DFT results

With r2SCAN+rVV10, we obtain for the face-centered cubic Pd (100)/hexagonal InN (10$\bar{1}$0) interface, coincidence cell 3 a minimum interfacial distance of 2.06 angstrom and an interface dipole potential step ΔV of 0.398 eV.

With r2SCAN+rVV10, we obtain for the NaCl-type PaAs (100)/cubic BN (100) interface a minimum interfacial distance of 2.07 angstrom and an interface dipole potential step ΔV of -3.73 eV.

Calculations on Pm-3m YZn(110) on I-42d CaGeN2(110), fit 3 with r2SCAN+rVV10 yield a minimum interfacial distance of 2.01 angstrom and an interface dipole potential step ΔV of 0.481 eV.

Calculations on the cubic NbN (100)/cubic Si (100) interface with r2SCAN+rVV10 yield a minimum interfacial distance of 1.80 angstrom and an interface dipole potential step ΔV of -1.87 eV.

Calculations on the tetragonal Ta$_3$B$_2$ (110)/cubic CaO (100) interface with r2SCAN+rVV10 yield a minimum interfacial distance of 2.05 angstrom and an interface dipole potential step ΔV of 3.67 eV.

With r2SCAN+rVV10, we obtain for the cubic Ca (111)/rhombohedral KErS$_2$ (0001) interface a minimum interfacial distance of 4.32 angstrom and an interface dipole potential step ΔV of 1.04 eV.

Calculations on the ζ-Fe2N-type W$_2$C (111)/orthorhombic Sr$_3$GeO (010) interface with r2SCAN+rVV10 yield a minimum interfacial distance of 1.89 angstrom.

Calculations on the cubic Cu$_3$Au (110)/trigonal BaMg$_2$P$_2$ (0001) interface with r2SCAN+rVV10 yield a minimum interfacial distance of 2.32 angstrom and an interface dipole potential step ΔV of 1.45 eV.

Calculations on the hexagonal Zr$_5$Ge$_3$ (10$\bar{1}$0)/full-Heusler Co$_2$FeAl (110) interface with r2SCAN+rVV10 yield a minimum interfacial distance of 2.45 angstrom.

Calculations on Fm-3m Cu(111) on Pmn21 Te2SO7(010) with r2SCAN+rVV10 yield a minimum interfacial distance of 2.16 angstrom and an interface dipole potential step ΔV of 0.307 eV.

With r2SCAN+rVV10, we obtain for the tetragonal Sr$_2$Nb$_5$O$_9$ (001)/cubic Th$_3$P$_4$ (100) interface a minimum interfacial distance of 2.37 angstrom and an interface dipole potential step ΔV of -0.156 eV.

With r2SCAN+rVV10, we obtain for Fm-3m Ag(111) on P3121 AlPO4(0001) a minimum interfacial distance of 2.27 angstrom and an interface dipole potential step ΔV of -2.12 eV.